Calculated properties

| crystal | space group | system | theory | remark | result |
|---|---|---|---|---|---|
| Au2AgZn4 | R-3m | (10-11) surface, 11.1 Å film | r²SCAN+SOC | - | work function φ 4.13 eV |
| rhombohedral Zn2Au4LaMg | R-3m | Mn-for-Mg substitution (Mn_Mg), substitution level 1/4 | DFT (r2SCAN) | - | cell length a 4.469 angstrom; c 27.01 angstrom; average bond length at the dopant site (8 nearest neighbors) 2.739 angstrom; relative variation of the volume per atom -0.292 % |
| AgGaSTe | Cc | (010) surface, 8.4 Å film | mBEEF | doubtful: it includes the strain energy of another functional's geometry | surface energy per unit area 0.26 J/m² |
| Cs2TcBr6 | Fm-3m | (110) surface, 7.4 Å film | hybrid DFT (HSE06) | - | work function φ 5.78 eV |
| monoclinic Mg$_{2}$CdSe$_{3}$ (010) | #9 | 6.3 Å slab | hybrid DFT (HSE06) | - | surface energy per unit area 0.43 J/m² |
| Y2Ta2C3 | C2/m | (001) surface, 10.9 Å film | hybrid DFT (HSE06) | - | work function φ 3.91 eV |
| hexagonal Nb$_{5}$Si$_{4}$ | #193 | neutral Nb monovacancy (VNb) (7-fold site), 36-atom supercell | DFT (r2SCAN) | - | mean outward displacement of first-shell atoms from the defect site -0.119 angstrom; greatest distance moved by any host atom 0.264 angstrom |
| A15 Mo3Sn | Pm-3n | W substituting for Sn, 1 in 8 | MACE-MPA-0 (machine-learned potential) | - | energy of substitution 0.39 eV |